indium zinc oxide (amorphous, 1 In per 5 Zn), Zn atom (with a share of the trapped electrons; neighbours O at 1.99, 2.02 and 2.05 Å; nearest metal In at 2.74 Å; 3.77 Å from the defect) at interstitial H (charge -1; as a hydroxyl; nearest metals Zn at 2.4 Å, Zn at 2.5 Å, Zn at 2.7 Å, Zn at 2.8 Å and In at 2.8 Å) by HSE06 ΔSCF on r2SCAN geometries (remark: not checked against measurements; a learned potential made the glass; it may ionize in a larger cell; metals trap two of the electrons, and in HSE06 such forms are almost never as stable as charge +1; includes a lasting rearrangement of the glass; without the cell's charged background, about 0.2 eV higher per unit of positive charge) => Zn 2p XPS binding energy shift vs. the mean over Zn atoms in the defect-free film -0.11 eV
amorphous In-Ga-Zn oxide (In:Ga:Zn = 1:1:4), Zn atom (with a share of the trapped electrons; neighbours O at 1.96 and 1.97 Å; nearest metal Zn at 2.42 Å; 1.66 Å from the defect) at an O vacancy with one H 4.2 Å away (charge -1; as H on metal; the missing O was bonded to 4 Zn; the metals nearest to the vacant site are Zn at 1.5 Å, Zn at 1.7 Å, In at 2.1 Å, Zn at 2.7 Å and Zn at 3.3 Å) by r2SCAN ΔSCF (remark: not checked against measurements; a learned potential made the glass; it may ionize in a larger cell; metals trap two of the electrons, and in HSE06 such forms are almost never as stable as charge +1; without the cell's charged background, about 0.2 eV higher per unit of positive charge) => Zn 2p XPS binding energy shift vs. the mean over Zn atoms in the defect-free film -0.18 eV
gallium zinc oxide (amorphous, 5 Ga per 1 Zn), Zn atom (with a share of the trapped electrons; neighbours O at 1.93, 2.03 and 2.07 Å; nearest metal Ga at 2.48 Å; 1.55 Å from the defect) at an O vacancy holding one H (charge -1; as H on metal; the missing O was bonded to 2 Ga and 2 Zn; nearest metals Zn at 1.6 Å, Ga at 1.8 Å, Ga at 2.1 Å, Zn at 2.2 Å and Ga at 3.2 Å) by LAK ΔSCF on r2SCAN geometries (remark: not checked against measurements; a learned potential made the glass; metals trap two of the electrons; without the cell's charged background, about 0.2 eV higher per unit of positive charge) => Zn 2p XPS binding energy shift vs. the mean over Zn atoms in the defect-free film -0.51 eV
non-crystalline In–Ga–Zn oxide with [In]:[Ga]:[Zn] = 2:3:1, Zn atom (neighbours O at 1.89, 1.94, 1.96 and 2.34 Å; nearest metal Ga at 2.89 Å), quenched sample no. 3, free of defects by LAK ΔSCF on r2SCAN geometries (remark: not checked against measurements; a learned potential made the glass) => Zn 2p XPS binding energy shift vs. the mean over Zn atoms in the defect-free film -0.24 eV
non-crystalline In–Ga–Zn oxide with [In]:[Ga]:[Zn] = 3:1:2, Zn atom (neighbours O at 1.97, 2.00, 2.04, 2.11 and 2.13 Å; nearest metal In at 3.10 Å; 2.47 Å from the defect) at interstitial H (charge +1; as a hydroxyl; nearest metals Zn at 2.3 Å, Zn at 2.5 Å, Zn at 2.8 Å, Ga at 3.1 Å and Zn at 3.1 Å) by r2SCAN ΔSCF (remark: not checked against measurements; a learned potential made the glass; without the cell's charged background, about 0.2 eV higher per unit of positive charge) => Zn 2p XPS binding energy shift vs. the mean over Zn atoms in the defect-free film -0.22 eV
amorphous Al2O3 film on amorphous InGaZn4O7, Zn atom (bonded to 1 N at 1.93 Å and 3 O at 1.95 to 2.17 Å; bonded to the added N; 2.9 Å into the amorphous InGaZn4O7 from the interface) at an O vacancy with added N (charge 0; spin moment 1 μB; 2.2 Å into the amorphous InGaZn4O7 from the interface) in a stack by HSE06 ΔSCF (remark: atoms' shifts narrowly missed their lab check; one small model of the interface; the mean of any spin-split line) => Zn 2p binding energy shift with respect to the same atom without the defect -0.25 eV
amorphous In-Zn oxide (In:Zn = 1:2), Zn atom (neighbours O at 1.95, 1.96 and 2.03 Å; H at 1.60 Å; nearest metal Zn at 2.69 Å; 1.6 Å from the defect) at interstitial H (charge -1; as H on metal; nearest metals Zn at 1.6 Å, In at 1.8 Å, Zn at 2.4 Å, Zn at 2.9 Å and Zn at 3.1 Å) by LAK ΔSCF on r2SCAN geometries (remark: not checked against measurements; a learned potential made the glass; usually not the lowest form at this charge; without the cell's charged background, about 0.2 eV higher per unit of positive charge) => Zn 2p XPS binding energy shift vs. the mean over Zn atoms in the defect-free film 0.06 eV
amorphous Ga-Zn oxide (Ga:Zn = 2:1), Zn atom (with a share of the trapped electrons; neighbours O at 1.94, 2.12 and 2.13 Å; nearest metal Ga at 2.39 Å; 4.01 Å from the defect) at interstitial H (charge -1; as a hydroxyl; nearest metals Ga at 2.5 Å, Zn at 2.5 Å, Ga at 2.5 Å, Ga at 2.7 Å and Ga at 2.8 Å) by HSE06 ΔSCF on r2SCAN geometries (remark: not checked against measurements; a learned potential made the glass; metals trap two of the electrons; without the cell's charged background, about 0.2 eV higher per unit of positive charge) => Zn 2p XPS binding energy shift vs. the mean over Zn atoms in the defect-free film 0.31 eV
non-crystalline In–Ga–Zn oxide with [In]:[Ga]:[Zn] = 1:1:2, Zn atom (neighbours O at 1.93, 1.99 and 2.02 Å; H at 1.68 Å; nearest metal In at 3.09 Å; 1.68 Å from the defect) at an O vacancy holding one H (charge -1; as H on metal; the missing O was bonded to 2 In and 2 Zn; nearest metals Zn at 1.9 Å, In at 2.1 Å, Zn at 2.7 Å, In at 3.0 Å and Ga at 3.2 Å) by HSE06 ΔSCF on r2SCAN geometries (remark: not checked against measurements; a learned potential made the glass; metals trap two of the electrons, and in HSE06 such forms are almost never as stable as charge +1; without the cell's charged background, about 0.2 eV higher per unit of positive charge) => Zn 2p XPS binding energy shift vs. the mean over Zn atoms in the defect-free film 0.56 eV
amorphous In-Ga-Zn oxide (In:Ga:Zn = 1:4:1), Zn atom (with a share of the trapped electrons; neighbours O at 2.00, 2.00, 2.23 and 2.39 Å; nearest metal Ga at 2.33 Å; 2.39 Å from the defect) at interstitial H (charge -1; as a hydroxyl; nearest metals Zn at 2.4 Å, Ga at 2.5 Å, Zn at 2.6 Å, Ga at 2.6 Å and In at 3.1 Å) by LAK ΔSCF on r2SCAN geometries (remark: not checked against measurements; a learned potential made the glass; metals trap two of the electrons, and in HSE06 such forms are almost never as stable as charge +1; includes a lasting rearrangement of the glass; without the cell's charged background, about 0.2 eV higher per unit of positive charge) => Zn 2p XPS binding energy shift vs. the mean over Zn atoms in the defect-free film -0.14 eV
amorphous Al2O3 film on amorphous InGaZnO4, Zn atom (bonded to 3 O at 1.83 to 2.08 Å and 1 N at 2.02 Å; bonded to the added N; 0.2 Å into the amorphous InGaZnO4 from the interface) at N on O's site with added H (charge 0; 0.7 Å into the amorphous InGaZnO4 from the interface) in a stack by HSE06 ΔSCF (remark: atoms' shifts narrowly missed their lab check; one small model of the interface; includes a wider rearrangement of the stack) => Zn 2p XPS peak shift toward higher binding energy from the average position inside the amorphous InGaZnO4 before the defect is introduced 0.07 eV
sphalerite (zinc sulfide), S_Zn center, charge +2, atom: Zn with 3 S at 2.25 to 2.26 Å, 2.9 Å from the defect by r2SCAN ΔSCF (remark: such values missed their lab check, which had only other elements) => ΔEB(Zn 2p) relative to the perfect crystal 1.33 eV, initial-state component of the zinc 2p XPS chemical shift, referenced to the defect-free host 1.31 eV, screening contribution to the Zn 2p binding-energy shift with respect to the pristine crystal 0.02 eV
amorphous In-Zn oxide (In:Zn = 1:1), nearest metal to an H on metal at interstitial H (charge -1) by LAK ΔSCF on r2SCAN geometries (remark: not checked against measurements; a learned potential made the glass; without the cell's charged background, about 0.2 eV higher per unit of positive charge; some sites may ionize in a larger cell; some sites include a lasting rearrangement of the glass; most sites probably have a lower form) => ΔEB(Zn 2p) relative to the Zn average in the defect-free film (mean of 18 sites where the atom is Zn) -0.01 eV, minimum Zn 2p core-level shift (CLS) across 18 Zn sites, referenced to the mean Zn binding energy in the defect-free film -0.49 eV, ΔBE(Zn 2p) relative to the Zn mean in the defect-free film (max of 18 Zn sites) 0.40 eV, relative Zn 2p binding energy (Zn mean in the defect-free film set to zero), mean across the 14 sites with 3 O + 1 H coordination 0.03 eV, relative Zn 2p binding energy (Zn mean in the defect-free film set to zero), mean across the 4 sites with 4 O + 1 H coordination -0.16 eV
amorphous HfO2 film on amorphous InGaZn4O7, Zn atom (bonded to 3 O at 1.86 to 1.91 Å; 2.9 Å from the defect's centre; 5.9 Å into the amorphous InGaZn4O7 from the interface) at an O vacancy (charge +2; 5.5 Å into the amorphous InGaZn4O7 from the interface) in a stack by PBEsol ΔSCF on HSE06 geometries (remark: atoms' shifts narrowly missed their lab check; one small model of the interface; includes a wider rearrangement of the stack) => Zn 2p binding energy shift with respect to the same atom without the defect 1.18 eV, ΔEB^initial(Zn 2p) vs. the same atom without the defect 1.30 eV, Zn 2p ΔBE, final-state part (with defect minus without, same atom) -0.12 eV
non-crystalline In–Ga–Zn oxide with [In]:[Ga]:[Zn] = 2:1:3, Zn atom (neighbours O at 1.93, 2.02 and 2.05 Å; H at 1.59 Å; nearest metal In at 2.82 Å; 1.59 Å from the defect) at an O vacancy holding two H (charge 0; as two H on metals; the missing O was bonded to 1 Ga and 3 Zn; nearest metals Zn at 1.9 Å, Zn at 2.0 Å, Zn at 2.5 Å, Ga at 3.2 Å and Zn at 3.3 Å) by r2SCAN ΔSCF (remark: not checked against measurements; a learned potential made the glass) => Zn 2p XPS binding energy shift vs. the mean over Zn atoms in the defect-free film -0.04 eV
non-crystalline In–Ga–Zn oxide with [In]:[Ga]:[Zn] = 1:3:6, Zn atom (neighbours O at 1.91, 1.96 and 2.02 Å; H at 1.67 Å; nearest metal Zn at 2.88 Å; 1.67 Å from the defect) at an O vacancy with one H 2.4 Å away (charge -1; as H on metal; the missing O was bonded to 2 In, 1 Ga and 1 Zn; the metals nearest to the vacant site are In at 1.7 Å, Ga at 1.9 Å, Zn at 2.3 Å, In at 2.6 Å and Zn at 3.4 Å) by HSE06 ΔSCF on r2SCAN geometries (remark: not checked against measurements; a learned potential made the glass; it may ionize in a larger cell; metals trap two of the electrons, and in HSE06 such forms are almost never as stable as charge +1; without the cell's charged background, about 0.2 eV higher per unit of positive charge) => Zn 2p XPS binding energy shift vs. the mean over Zn atoms in the defect-free film -0.20 eV